1. La2CoNiSi4 in Amm2: r2SCAN (remark: metallic, and in good metals electrons carry most of the heat) bulk-to-shear modulus ratio 1.67, longitudinal sound velocity 5.82 km/s, transverse sound velocity 3.36 km/s, Debye velocity 3.73 km/s, θ_Debye 424 K, amorphous limit of the lattice thermal conductivity 1.0 W/m-K
2. Sr8AgGa2 in C2/m: r2SCAN (remark: metallic, and in good metals electrons carry most of the heat) bulk-to-shear modulus ratio 1.74, longitudinal sound velocity 2.97 km/s, transverse sound velocity 1.69 km/s, Debye velocity 1.88 km/s, θ_Debye 166 K, amorphous limit of the lattice thermal conductivity 0.31 W/m-K
3. CuAlGeTe4 in I-4: r2SCAN+rVV10 bulk-to-shear modulus ratio 1.66, longitudinal sound velocity 3.60 km/s, transverse sound velocity 2.08 km/s, Debye velocity 2.31 km/s, θ_Debye 223 K, amorphous limit of the lattice thermal conductivity 0.46 W/m-K
4. ZrTiGe2Te2 in P4mm: r2SCAN+rVV10 (remark: metallic, and in good metals electrons carry most of the heat) bulk-to-shear modulus ratio 1.24, longitudinal sound velocity 3.92 km/s, transverse sound velocity 2.44 km/s, Debye velocity 2.69 km/s, θ_Debye 286 K, amorphous limit of the lattice thermal conductivity 0.63 W/m-K